Calculated properties

| compound | symmetry | functional | plasma energy of the free electrons [eV] |
|---|---|---|---|
| Li₂Ca₅Hf₁₀N₁₆ | R3̄m | r²SCAN+rVV10, from the optical spectrum | 3.60 |
| BaMgHg | P4/nmm | r²SCAN, from the optical spectrum | 4.07 |